Computed values

hybrid DFT (HSE06) predicts that ordered Ba1.75Sr0.25GeAs2 (P1) has a 50th-percentile optical transition energy of 3.685 eV. HSEsol predicts that AlGaO3 (P61) has a 50th-percentile optical transition energy of 13.06 eV.